First-principles data

We ran r2SCAN on HSE06 geometries on a F_O-N_O pair in HfO2 in Pca2_1 (charge -1, spin 1/2, on the O site with 3 Hf at a mean 2.10 Å and the O site with 4 Hf at a mean 2.18 Å, about C1 symmetry, nucleus: F with 3 Hf at 2.15 to 2.31 Å, part of the defect, 2.15 Å from the atom with the most spin) (remark: this charge is never the stable one; the electron may be partly the host's own) and found that its spin density integrated over the atom's Voronoi cell is 0.009 electrons. We ran r2SCAN on HSE06 geometries on a S_C-O_i pair in 4H-SiC (4H polytype, charge +1, spin 1/2, on the quasi-cubic site of C, about C1 symmetry, nucleus: Si with 4 C at 1.81 to 1.89 Å, 1.81 Å from the atom with the most spin) (remark: this charge is never the stable one) and found that its spin density integrated over the atom's Voronoi cell is 0.013 electrons. When Sc on Sn's site in rutile SnO2 in P42/mnm (charge +1, spin 1, about C2v symmetry, nucleus: Sn with 6 O at 2.04 to 2.09 Å, 4.81 Å from the atom with the most spin, mean of 4 alike) is calculated with PBEsol on HSE06 geometries (remark: not a gapped ground state in this method), the spin density integrated over the atom's Voronoi cell is -0.001 electrons. We ran r2SCAN on HSE06 geometries on a B_Si-N_O pair in hafnon (HfSiO4) (charge +3, spin 1/2, about C1 symmetry, nucleus: Hf with 8 O at 2.00 to 2.43 Å, 3.32 Å from the atom with the most spin) and found that its spin density integrated over the atom's Voronoi cell is 0.016 electrons.